Simulation summary

[r2SCAN+rVV10] HgZn₂SSe₂ in Pm, No. 6, neutral mercury-on-sulfur antisite (next to 3 Hg and 1 Zn), 24 atoms per supercell (remark: doubtful): theoretical energy gap between occupied and unoccupied states = 0.000 eV